A Zn atom (bonded to 4 O; 2.04 Å from the defect) at an O vacancy (charge +2; the missing O was bonded to 4 Zn; nearest metals Zn at 1.9 Å, Zn at 2.0 Å, Zn at 2.2 Å, Zn at 2.5 Å and Zn at 3.4 Å) in amorphous multicomponent oxide with In, Ga and Zn cations in a mole ratio of 1:1:4 was studied in HSE06 on r2SCAN geometries (remark: such values missed their lab check; a learned potential made the glass; includes a lasting rearrangement of the glass), where its ⁶⁷Zn quadrupole coupling C_Q (eQV_zz/h) equals 29.7 MHz.